Relaxed structures from a DFT study of these cases:
- In on Si's site with added H near the interface of SiO2 on Si(001) (model 3)
- In on Si's site near the interface of SiO2 on Si(001) (model 3)

They can include metastable forms and reference structures, such as a clean host or a free molecule. Learned potentials proposed many of the starting structures, and made any amorphous part.

A periodic cell (H6InO69Si132, charge -1), relaxed in r2SCAN:
208
Lattice="10.8886 0 0 0 10.8886 0 0.5359 0.1607 30.0152" pbc="T T T"
O 2.814 8.186 0.136
O 8.324 2.699 0.23
Si 4.392 4.106 0.63
Si 1.657 7.098 0.596
Si 3.934 9.309 0.615
Si 1.286 1.283 0.71
Si 9.139 9.096 0.733
Si 7.249 1.56 0.761
Si 9.437 3.77 0.819
Si 7.451 7.376 0.754
Si 2.814 5.408 1.843
Si 8.326 5.516 1.949
Si 5.578 8.204 1.933
Si 2.834 0.03 1.956
Si 5.674 2.766 2.041
Si 0.09 8.203 1.956
Si 8.298 10.84 2.085
Si 0.046 2.617 2.167
Si 4.229 1.379 3.319
Si 1.489 4.082 3.319
Si 4.223 6.757 3.254
Si 1.458 9.562 3.332
Si 6.986 4.159 3.377
Si 9.716 6.784 3.365
Si 6.842 9.56 3.401
Si 9.631 1.261 3.507
Si 2.851 8.148 4.625
Si 2.859 2.73 4.686
Si 8.289 2.735 4.741
Si 0.161 5.428 4.731
Si 5.564 5.458 4.705
Si 8.281 8.159 4.683
Si 5.532 0.034 4.758
Si 0.147 10.839 4.803
Si 1.503 1.365 6.082
Si 6.916 1.393 6.097
Si 4.219 4.085 6.063
Si 9.674 4.068 6.087
Si 1.522 6.81 6.059
Si 6.932 6.808 6.069
Si 4.173 9.509 6.054
Si 9.635 9.488 6.101
Si 11.019 2.705 7.447
Si 2.872 5.449 7.429
Si 8.298 5.433 7.427
Si 0.132 8.137 7.434
Si 5.557 8.165 7.418
Si 2.837 10.874 7.437
Si 8.288 10.899 7.433
Si 5.564 2.74 7.452
Si 4.198 1.362 8.781
Si 9.651 1.351 8.825
Si 1.506 4.071 8.768
Si 6.945 4.084 8.813
Si 4.224 6.804 8.819
Si 9.67 6.776 8.794
Si 1.474 9.513 8.805
Si 6.91 9.539 8.768
Si 2.847 2.72 10.145
Si 11.047 5.406 10.135
Si 8.28 8.164 10.094
Si 5.547 10.895 10.127
Si 8.292 2.719 10.193
Si 5.594 5.442 10.18
Si 2.843 8.167 10.177
Si 11.013 10.867 10.182
Si 1.514 1.344 11.524
Si 6.865 1.357 11.511
Si 4.218 4.059 11.514
Si 9.7 4.087 11.525
Si 1.505 6.751 11.524
Si 6.975 6.825 11.508
Si 9.618 9.482 11.496
Si 4.191 9.571 11.527
Si 8.377 5.499 12.84
Si 10.964 8.075 12.836
Si 5.582 8.205 12.824
Si 8.213 10.839 12.813
Si 5.495 2.677 12.895
Si 11.056 2.699 12.875
Si 2.918 5.434 12.908
Si 2.83 10.891 12.96
Si 9.612 1.282 14.093
Si 1.415 9.412 14.138
Si 4.26 6.91 14.236
Si 4.199 1.373 14.345
Si 1.573 4.037 14.25
Si 9.67 6.774 14.312
Si 6.894 9.514 14.261
In 6.936 4.14 14.419
Si 10.883 10.728 15.4
Si 2.789 8.169 15.54
Si 11.091 5.371 15.602
Si 8.278 8.176 15.638
Si 8.491 2.582 15.658
Si 3.111 2.963 15.745
Si 5.602 10.912 15.674
Si 5.691 5.892 15.782
O 1.07 0.87 16.089
Si 10.199 3.614 16.862
Si 4.196 4.658 16.915
Si 1.768 6.538 16.916
Si 4.008 9.638 16.876
Si 9.402 9.729 16.931
Si 7.309 1.106 16.979
O 2.453 2.513 17.244
Si 0.912 1.984 17.253
Si 6.916 7.207 17.308
O 2.916 5.526 17.503
O 8.302 10.798 17.533
H 3.107 10.574 17.605
O 4.992 3.985 18.177
H 9.806 3.995 18.233
O 1.073 7.198 18.237
O 6.749 1.969 18.26
O 10 8.973 18.264
Si 5.388 8.594 18.404
O 0.389 1.168 18.564
Si 6.308 3.393 18.886
O 7.548 4.454 18.897
O 9.558 6.414 18.974
Si 10.613 7.654 18.978
Si 7.972 6.021 19.123
O 5.947 9.887 19.274
O 4.772 7.563 19.55
Si 10.945 1.211 20.135
O 5.867 3.122 20.411
O 9.348 1.159 20.486
O 11.025 8.097 20.486
O 0.676 2.584 20.693
O 7.709 6.312 20.723
O 4.641 0.807 20.831
Si 5.638 10.43 20.764
O 0.705 10.751 20.779
O 3.266 2.998 21.015
Si 4.569 7.688 21.152
Si 4.722 2.367 21.252
O 1.583 4.971 21.412
Si 10.923 9.417 21.412
O 7.035 10.919 21.396
O 3.043 7.276 21.503
Si 8.602 0.258 21.62
Si 1.786 3.35 21.568
O 4.933 9.214 21.588
O 9.344 9.708 21.667
O 5.516 6.689 21.997
Si 7.013 6.114 22.17
Si 2.337 6.075 22.321
O 6.996 4.56 22.655
O 5.198 2.55 22.795
O 0.773 9.154 22.819
O 8.765 0.988 23.051
O 1.541 2.832 23.078
O 3.483 5.243 23.112
O 7.726 6.968 23.355
O 1.36 6.682 23.451
Si 6.211 3.512 23.616
H 2.003 3.25 23.812
Si 0.673 8.042 23.979
O 10.035 7.706 24.297
Si 8.098 1.209 24.495
O 7.212 2.564 24.461
O 5.354 4.382 24.683
Si 3.926 5.124 24.65
Si 8.58 7.202 24.705
O 7.194 10.795 24.9
O 2.755 4.205 25.309
O 4.032 6.579 25.331
O 1.369 8.594 25.312
O 9.32 1.42 25.535
O 8.692 5.795 25.52
O 7.957 8.358 25.667
O 5.441 8.825 25.711
Si 6.888 9.553 25.906
H 2.832 10.589 25.852
O 0.757 2.688 26.152
Si 4.549 7.66 26.422
Si 2.155 9.432 26.446
Si 10.159 2.227 26.645
Si 2.037 3.563 26.605
O 9.355 3.599 26.986
Si 8.963 5.176 26.992
O 3.266 8.406 27.074
O 3.118 2.607 27.327
O 5.29 4.143 27.418
O 6.933 10.181 27.406
O 5.414 6.825 27.521
O 1.635 4.78 27.578
O 1.11 9.964 27.564
O 5.371 1.436 27.731
O 10.183 6.021 27.678
O 7.605 5.342 27.846
O 10.364 1.189 27.88
Si 4.567 2.809 28.01
Si 6.02 5.435 28.101
Si 6.154 0.22 28.481
Si 0.577 5.522 28.547
Si 11.025 10.762 28.579
O 9.912 9.734 29.166
O 1.373 6.723 29.278
H 7.697 7.306 29.335
O 5.101 10.174 29.284
O 7.217 0.918 29.469
O 4.407 3.103 29.595
O 10.909 4.435 29.595
H 2.333 2.369 29.711
O 5.749 5.354 29.702
O 0.944 0.326 29.899

A periodic cell (H6InO69Si132, net moment 1 μB), relaxed in r2SCAN:
208
Lattice="10.8886 0 0 0 10.8886 0 0.5359 0.1607 30.0152" pbc="T T T"
O 2.816 8.187 0.137
O 8.327 2.699 0.231
Si 4.393 4.106 0.621
Si 1.658 7.098 0.588
Si 3.936 9.309 0.608
Si 1.286 1.28 0.702
Si 7.452 7.373 0.747
Si 9.138 9.094 0.725
Si 7.251 1.56 0.754
Si 9.441 3.771 0.813
Si 2.817 5.409 1.838
Si 8.328 5.516 1.945
Si 5.58 8.204 1.928
Si 2.836 0.03 1.951
Si 5.675 2.766 2.035
Si 0.09 8.204 1.95
Si 8.3 10.84 2.08
Si 0.052 2.618 2.162
Si 4.224 6.758 3.245
Si 4.232 1.379 3.311
Si 1.492 4.084 3.312
Si 1.459 9.563 3.324
Si 6.987 4.159 3.369
Si 9.718 6.785 3.358
Si 6.844 9.56 3.394
Si 9.634 1.262 3.497
Si 2.854 8.149 4.618
Si 2.861 2.73 4.68
Si 8.292 2.736 4.735
Si 0.164 5.429 4.726
Si 5.565 5.459 4.699
Si 8.284 8.16 4.677
Si 5.534 0.035 4.751
Si 0.149 10.839 4.796
Si 4.175 9.509 6.046
Si 1.505 1.365 6.074
Si 6.918 1.393 6.088
Si 4.221 4.086 6.054
Si 9.677 4.069 6.079
Si 1.525 6.811 6.05
Si 6.934 6.808 6.06
Si 9.637 9.489 6.094
Si 0.134 2.706 7.442
Si 5.566 2.74 7.446
Si 2.874 5.45 7.424
Si 8.3 5.434 7.42
Si 0.136 8.139 7.429
Si 5.559 8.165 7.412
Si 2.839 10.873 7.431
Si 8.29 10.9 7.428
Si 4.199 1.361 8.771
Si 9.654 1.352 8.816
Si 1.509 4.072 8.761
Si 6.947 4.085 8.803
Si 4.226 6.805 8.811
Si 9.673 6.777 8.783
Si 1.477 9.514 8.799
Si 6.912 9.538 8.758
Si 2.852 2.72 10.14
Si 11.049 5.409 10.13
Si 8.284 8.164 10.088
Si 5.548 10.891 10.121
Si 8.293 2.72 10.19
Si 5.598 5.442 10.177
Si 2.846 8.166 10.177
Si 11.015 10.868 10.18
Si 1.516 1.346 11.516
Si 6.865 1.355 11.499
Si 4.222 4.06 11.506
Si 9.7 4.09 11.515
Si 1.507 6.752 11.519
Si 6.977 6.83 11.499
Si 9.621 9.482 11.489
Si 4.193 9.572 11.522
Si 8.386 5.51 12.845
Si 10.965 8.077 12.839
Si 5.589 8.209 12.828
Si 8.209 10.832 12.812
Si 5.491 2.663 12.895
Si 11.064 2.709 12.875
Si 2.915 5.426 12.904
Si 2.836 10.898 12.959
Si 9.6 1.302 14.066
Si 1.422 9.421 14.126
Si 4.265 6.895 14.216
Si 1.574 4.039 14.259
Si 9.675 6.783 14.321
Si 6.896 9.514 14.272
Si 4.196 1.37 14.356
In 6.93 4.143 14.39
Si 10.87 10.732 15.417
Si 11.093 5.375 15.609
Si 2.793 8.162 15.555
Si 8.278 8.176 15.65
Si 8.499 2.565 15.689
Si 5.596 10.907 15.682
Si 3.106 2.961 15.756
Si 5.686 5.897 15.817
O 1.049 0.891 16.079
Si 10.192 3.631 16.878
Si 4.189 4.646 16.94
Si 1.763 6.535 16.934
Si 4.006 9.637 16.885
Si 7.286 1.096 17.003
Si 9.392 9.726 16.952
O 2.438 2.515 17.25
Si 0.899 1.984 17.268
Si 6.921 7.211 17.327
O 2.912 5.523 17.513
O 8.29 10.796 17.545
H 3.09 10.573 17.596
O 4.987 3.979 18.196
O 1.069 7.202 18.246
O 6.74 1.973 18.271
H 9.8 4.005 18.25
O 10.001 8.974 18.274
Si 5.38 8.598 18.424
O 0.371 1.159 18.561
Si 6.304 3.394 18.912
O 7.543 4.456 18.9
O 9.555 6.417 18.977
Si 10.612 7.656 18.998
Si 7.973 6.018 19.147
O 5.937 9.894 19.279
O 4.767 7.56 19.555
Si 10.944 1.209 20.144
O 5.869 3.121 20.432
O 9.349 1.159 20.493
O 11.023 8.1 20.5
O 0.685 2.587 20.674
O 7.71 6.309 20.738
O 4.643 0.806 20.844
Si 5.638 10.43 20.78
O 0.711 10.75 20.779
O 3.268 2.998 21.025
Si 4.563 7.683 21.163
Si 4.72 2.365 21.275
O 1.58 4.971 21.41
Si 10.931 9.422 21.43
O 7.041 10.912 21.397
O 3.036 7.274 21.502
Si 8.605 0.262 21.635
Si 1.784 3.352 21.57
O 4.934 9.208 21.591
O 9.353 9.714 21.683
O 5.511 6.678 21.994
Si 7.007 6.108 22.187
Si 2.333 6.073 22.326
O 6.995 4.554 22.662
O 5.197 2.546 22.814
O 0.789 9.157 22.829
O 8.76 1.002 23.057
O 1.522 2.826 23.073
O 3.482 5.242 23.111
O 7.712 6.97 23.365
O 1.356 6.68 23.454
Si 6.21 3.511 23.633
H 1.981 3.237 23.814
Si 0.671 8.041 23.986
O 10.027 7.711 24.278
Si 8.096 1.21 24.507
O 7.21 2.566 24.48
O 5.352 4.39 24.69
Si 3.92 5.126 24.652
Si 8.579 7.204 24.709
O 7.194 10.793 24.899
O 2.751 4.201 25.304
O 4.022 6.582 25.331
O 1.354 8.582 25.329
O 9.318 1.415 25.545
O 8.699 5.795 25.519
O 7.961 8.358 25.674
O 5.443 8.822 25.707
H 2.821 10.586 25.837
Si 6.888 9.55 25.906
O 0.756 2.685 26.152
Si 4.547 7.662 26.42
Si 2.152 9.432 26.447
Si 10.159 2.228 26.65
Si 2.035 3.561 26.602
O 9.356 3.6 26.991
Si 8.964 5.177 26.992
O 3.269 8.413 27.075
O 3.117 2.606 27.326
O 5.289 4.143 27.418
O 6.933 10.18 27.406
O 5.41 6.826 27.52
O 1.636 4.78 27.575
O 1.117 9.97 27.572
O 5.372 1.437 27.73
O 10.182 6.024 27.681
O 7.605 5.346 27.843
O 10.366 1.194 27.89
Si 4.566 2.809 28.006
Si 6.019 5.436 28.095
Si 6.154 0.221 28.476
Si 0.579 5.524 28.541
Si 11.024 10.764 28.58
O 9.91 9.732 29.163
O 1.375 6.724 29.274
H 7.696 7.303 29.329
O 5.103 10.177 29.284
O 7.218 0.917 29.467
O 4.405 3.101 29.594
O 10.916 4.439 29.596
H 2.332 2.359 29.697
O 5.751 5.355 29.7
O 0.932 0.32 29.913

A periodic cell (H6InO69Si132, charge +1), relaxed in r2SCAN:
208
Lattice="10.8886 0 0 0 10.8886 0 0.5359 0.1607 30.0152" pbc="T T T"
O 2.819 8.189 0.14
O 8.333 2.7 0.233
Si 4.395 4.107 0.607
Si 1.659 7.1 0.575
Si 3.941 9.311 0.598
Si 1.286 1.276 0.687
Si 7.255 1.56 0.741
Si 7.453 7.37 0.735
Si 9.138 9.094 0.711
Si 9.449 3.773 0.804
Si 2.82 5.41 1.834
Si 2.837 0.032 1.946
Si 8.329 5.516 1.942
Si 0.09 8.207 1.945
Si 5.585 8.202 1.922
Si 5.677 2.767 2.029
Si 8.305 10.839 2.075
Si 0.062 2.619 2.156
Si 4.226 6.758 3.235
Si 4.235 1.379 3.301
Si 1.497 4.086 3.305
Si 1.462 9.564 3.312
Si 6.988 4.158 3.359
Si 9.72 6.785 3.35
Si 6.848 9.559 3.386
Si 9.639 1.264 3.484
Si 2.857 8.149 4.616
Si 5.537 0.035 4.747
Si 2.865 2.73 4.677
Si 8.294 2.737 4.732
Si 0.167 5.43 4.723
Si 5.568 5.461 4.696
Si 8.288 8.16 4.676
Si 0.151 10.839 4.793
Si 4.225 4.086 6.047
Si 1.528 6.811 6.044
Si 4.179 9.509 6.038
Si 1.509 1.363 6.066
Si 6.922 1.391 6.08
Si 9.681 4.069 6.071
Si 6.937 6.807 6.054
Si 9.642 9.49 6.088
Si 0.137 2.705 7.442
Si 5.571 2.739 7.446
Si 2.878 5.449 7.425
Si 8.305 5.433 7.42
Si 0.143 8.139 7.43
Si 5.562 8.165 7.412
Si 2.843 10.872 7.431
Si 8.293 10.899 7.428
Si 4.202 1.361 8.765
Si 9.658 1.352 8.812
Si 1.514 4.071 8.758
Si 6.951 4.085 8.798
Si 4.229 6.805 8.806
Si 9.677 6.777 8.778
Si 1.482 9.514 8.796
Si 6.915 9.537 8.754
Si 2.857 2.719 10.144
Si 11.052 5.409 10.133
Si 8.288 8.164 10.09
Si 5.552 10.89 10.123
Si 8.296 2.72 10.195
Si 5.603 5.442 10.182
Si 2.851 8.165 10.183
Si 11.019 10.869 10.184
Si 1.52 1.347 11.514
Si 6.866 1.356 11.497
Si 4.227 4.06 11.505
Si 9.702 4.09 11.514
Si 1.51 6.751 11.519
Si 6.98 6.83 11.498
Si 9.625 9.483 11.488
Si 4.197 9.572 11.521
Si 10.969 8.077 12.846
Si 5.595 8.211 12.838
Si 8.21 10.83 12.818
Si 5.494 2.661 12.905
Si 11.07 2.712 12.883
Si 2.916 5.423 12.909
Si 8.391 5.512 12.857
Si 2.841 10.901 12.965
Si 9.595 1.313 14.058
Si 1.427 9.425 14.123
Si 4.268 6.889 14.211
Si 1.577 4.04 14.267
Si 9.679 6.785 14.331
Si 6.901 9.515 14.282
Si 4.197 1.369 14.363
In 6.931 4.143 14.39
Si 10.868 10.735 15.428
Si 11.096 5.375 15.62
Si 2.796 8.159 15.567
Si 8.506 2.558 15.708
Si 8.283 8.177 15.662
Si 5.597 10.906 15.69
Si 3.108 2.96 15.768
Si 5.685 5.904 15.836
O 1.044 0.905 16.068
Si 10.191 3.638 16.892
Si 4.006 9.639 16.891
Si 7.281 1.092 17.02
Si 4.19 4.643 16.957
Si 1.763 6.534 16.951
Si 9.393 9.727 16.97
Si 0.897 1.981 17.277
O 2.434 2.515 17.255
Si 6.926 7.213 17.338
O 2.914 5.522 17.521
H 3.083 10.575 17.593
O 8.288 10.793 17.553
O 4.992 3.978 18.206
O 6.74 1.975 18.279
H 9.803 4.008 18.266
O 1.071 7.206 18.256
O 10.008 8.976 18.283
Si 5.378 8.602 18.437
O 0.363 1.145 18.556
Si 6.308 3.395 18.929
O 7.547 4.457 18.899
O 9.557 6.419 18.977
Si 10.615 7.658 19.015
Si 7.979 6.016 19.161
O 5.932 9.903 19.277
O 4.769 7.559 19.556
Si 10.949 1.205 20.147
O 5.876 3.123 20.445
O 9.355 1.158 20.495
O 11.023 8.101 20.513
O 0.698 2.588 20.652
O 7.712 6.309 20.744
Si 5.641 10.433 20.787
O 0.719 10.748 20.78
O 4.649 0.811 20.85
O 3.275 3.003 21.025
Si 4.562 7.682 21.169
Si 4.722 2.369 21.287
O 1.581 4.973 21.404
Si 10.939 9.426 21.445
O 7.05 10.906 21.393
O 3.034 7.275 21.5
Si 8.61 0.266 21.642
Si 1.786 3.353 21.564
O 4.935 9.208 21.59
O 9.362 9.722 21.698
O 5.512 6.677 21.993
Si 7.006 6.108 22.196
Si 2.332 6.072 22.325
O 6.998 4.555 22.668
O 5.199 2.548 22.825
O 0.801 9.159 22.84
O 8.755 1.018 23.057
O 1.515 2.821 23.061
O 3.484 5.242 23.107
O 7.709 6.976 23.369
O 1.359 6.678 23.455
Si 6.212 3.516 23.643
H 1.971 3.226 23.807
Si 0.675 8.037 23.992
O 10.029 7.709 24.273
Si 8.094 1.215 24.51
O 7.208 2.571 24.495
Si 3.919 5.129 24.649
O 5.353 4.4 24.695
Si 8.582 7.206 24.709
O 7.195 10.794 24.895
O 2.751 4.199 25.298
O 4.014 6.585 25.331
O 1.351 8.57 25.341
O 8.699 5.796 25.518
O 9.316 1.412 25.55
O 7.967 8.359 25.677
O 5.447 8.821 25.699
H 2.814 10.586 25.822
Si 6.891 9.55 25.898
O 0.755 2.685 26.147
Si 4.548 7.665 26.413
Si 2.156 9.433 26.443
Si 10.16 2.229 26.648
Si 2.035 3.56 26.594
O 9.361 3.602 26.996
Si 8.964 5.177 26.988
O 3.278 8.423 27.077
O 3.114 2.606 27.324
O 5.288 4.144 27.417
O 6.934 10.179 27.401
O 5.412 6.829 27.515
O 1.637 4.78 27.57
O 1.128 9.974 27.577
O 5.373 1.44 27.728
O 10.179 6.027 27.683
O 7.606 5.345 27.846
O 10.372 1.2 27.894
Si 4.563 2.81 27.998
Si 6.02 5.439 28.086
Si 6.157 0.223 28.464
Si 0.581 5.527 28.529
Si 11.027 10.765 28.573
O 9.909 9.73 29.154
O 1.378 6.727 29.267
H 7.695 7.296 29.32
O 5.107 10.182 29.283
O 7.221 0.917 29.462
O 4.401 3.101 29.591
O 10.926 4.447 29.599
H 2.329 2.349 29.676
O 5.75 5.359 29.696
O 0.921 0.312 29.923

A periodic cell (H6InO69Si132, charge -1), relaxed in r2SCAN:
208
Lattice="10.8886 0 0 0 10.8886 0 0.5359 0.1607 30.0152" pbc="T T T"
O 2.799 8.168 0.116
O 8.314 2.679 0.217
Si 4.373 4.095 0.639
Si 1.642 7.084 0.585
Si 3.921 9.291 0.59
Si 1.262 1.263 0.711
Si 7.431 7.346 0.726
Si 9.114 9.071 0.701
Si 7.233 1.549 0.753
Si 9.428 3.745 0.811
Si 2.784 5.387 1.829
Si 8.303 5.487 1.927
Si 0.062 8.179 1.932
Si 5.555 8.171 1.905
Si 2.813 10.888 1.937
Si 5.653 2.738 2.031
Si 8.272 10.809 2.06
Si 10.914 2.592 2.166
Si 4.195 6.724 3.229
Si 4.208 1.343 3.297
Si 1.466 4.056 3.304
Si 9.692 6.753 3.34
Si 1.433 9.528 3.307
Si 6.966 4.124 3.357
Si 6.817 9.524 3.373
Si 9.606 1.221 3.485
Si 2.818 8.106 4.597
Si 2.829 2.689 4.656
Si 8.258 2.689 4.717
Si 0.128 5.391 4.71
Si 5.522 5.405 4.672
Si 8.247 8.116 4.653
Si 5.502 10.877 4.731
Si 0.115 10.793 4.777
Si 1.473 1.322 6.043
Si 4.183 4.03 6.041
Si 1.49 6.768 6.034
Si 6.885 6.751 6.019
Si 4.139 9.459 6.022
Si 6.885 1.341 6.071
Si 9.64 4.022 6.056
Si 9.6 9.44 6.072
Si 10.983 2.649 7.405
Si 5.519 2.67 7.427
Si 2.832 5.394 7.401
Si 8.236 5.373 7.374
Si 5.515 8.097 7.372
Si 10.976 8.083 7.405
Si 2.795 10.822 7.392
Si 8.249 10.84 7.406
Si 1.456 4.015 8.73
Si 9.592 6.718 8.732
Si 6.873 9.449 8.719
Si 4.162 1.272 8.753
Si 9.621 1.295 8.786
Si 6.899 4.019 8.773
Si 4.186 6.746 8.787
Si 1.43 9.471 8.76
Si 8.239 2.64 10.142
Si 2.808 2.652 10.084
Si 10.932 5.332 10.057
Si 5.568 5.387 10.146
Si 2.781 8.109 10.12
Si 8.241 8.102 10.073
Si 5.496 10.754 10.084
Si 10.969 10.807 10.153
Si 6.845 1.206 11.416
Si 4.178 3.99 11.435
Si 1.349 6.728 11.391
Si 1.478 1.29 11.473
Si 9.612 4.022 11.489
Si 6.954 6.759 11.5
Si 4.147 9.438 11.522
Si 9.576 9.424 11.486
Si 5.496 2.544 12.732
Si 2.736 5.386 12.672
Si 10.972 2.623 12.802
Si 10.906 8.031 12.848
Si 8.164 10.738 12.827
Si 8.367 5.467 12.865
Si 5.523 8.046 12.86
Si 2.8 10.825 12.893
Si 9.596 1.201 14.081
Si 1.465 4.029 14.084
Si 4.066 6.669 14.101
Si 1.397 9.381 14.117
Si 4.196 1.302 14.216
In 6.947 3.961 14.291
Si 6.828 9.402 14.29
Si 9.662 6.727 14.395
Si 4.786 4.776 15.274
Si 3.146 3.054 15.401
Si 10.869 10.677 15.427
Si 2.844 8.151 15.458
Si 8.554 2.567 15.642
Si 0.338 5.372 15.643
Si 5.6 10.929 15.638
Si 8.11 8.004 15.744
O 1.067 0.801 16.141
Si 10.277 3.606 16.834
Si 4.046 9.62 16.827
O 2.571 2.689 16.946
Si 9.295 9.663 16.94
Si 7.304 1.151 16.959
Si 1.948 6.632 16.972
Si 1.069 2.046 17.18
Si 4.849 5.542 17.372
H 3.064 10.508 17.513
O 8.246 10.799 17.524
Si 6.771 7.087 17.573
O 3.284 5.992 17.71
O 6.746 2.086 18.2
H 9.874 3.971 18.207
O 1.096 7.279 18.201
O 9.978 9.011 18.288
O 5.227 4.327 18.404
Si 5.366 8.672 18.485
O 0.715 1.337 18.613
Si 6.456 3.465 18.998
O 9.633 6.457 19.022
Si 10.659 7.718 18.988
O 7.767 4.431 19.112
Si 8.074 6.037 19.279
O 5.851 10.019 19.301
O 4.688 7.709 19.653
Si 11.099 1.307 20.14
O 9.48 1.23 20.426
O 5.98 3.044 20.477
O 11.112 8.183 20.477
O 0.739 2.681 20.78
Si 5.687 10.503 20.83
O 0.812 10.827 20.799
O 7.864 6.36 20.874
O 4.641 0.829 21.002
O 3.35 3.087 21.01
O 7.13 0.143 21.301
Si 4.77 2.408 21.322
Si 4.623 7.772 21.262
O 1.678 5.065 21.441
Si 11.002 9.495 21.414
Si 8.693 0.359 21.561
Si 1.882 3.444 21.606
O 9.422 9.803 21.641
O 3.103 7.407 21.68
O 5.113 9.257 21.712
O 5.566 6.682 21.988
Si 7.065 6.154 22.258
Si 2.393 6.149 22.403
O 7.057 4.598 22.731
O 0.807 9.194 22.837
O 5.202 2.64 22.869
O 8.796 1.079 23.008
O 1.672 2.912 23.114
O 3.534 5.293 23.174
O 1.37 6.712 23.514
O 7.694 7.041 23.458
Si 6.252 3.56 23.685
H 2.147 3.313 23.848
Si 0.691 8.09 24.005
O 10.048 7.758 24.314
Si 8.133 1.222 24.468
O 7.235 2.571 24.503
Si 3.968 5.153 24.712
O 5.415 4.447 24.754
Si 8.61 7.246 24.769
O 7.247 10.786 24.851
O 2.807 4.203 25.34
O 1.388 8.647 25.335
O 4.028 6.609 25.39
O 9.353 1.406 25.512
O 8.724 5.819 25.543
O 5.485 8.829 25.704
O 8.011 8.392 25.753
Si 6.92 9.58 25.901
H 2.84 10.651 25.874
O 0.759 2.692 26.129
Si 4.577 7.699 26.452
Si 2.179 9.483 26.466
Si 10.168 2.224 26.632
Si 2.03 3.565 26.605
O 9.356 3.591 26.973
Si 8.951 5.165 27.006
O 3.307 8.475 27.09
O 3.079 2.598 27.354
O 5.223 4.168 27.436
O 6.929 10.239 27.382
O 1.604 4.79 27.555
O 5.426 6.854 27.556
O 1.131 9.988 27.59
O 5.344 1.454 27.731
O 10.145 6.012 27.727
O 7.574 5.301 27.83
O 10.365 1.194 27.873
Si 4.53 2.816 28.024
Si 5.997 5.438 28.114
Si 6.13 0.237 28.471
Si 0.561 5.508 28.554
Si 11.006 10.763 28.582
O 9.889 9.719 29.136
O 1.362 6.713 29.266
H 7.68 7.275 29.307
O 5.09 10.165 29.262
O 7.192 0.923 29.46
O 4.377 3.095 29.609
O 10.925 4.405 29.601
H 2.306 2.331 29.695
O 5.74 5.341 29.717
O 0.883 0.315 29.929
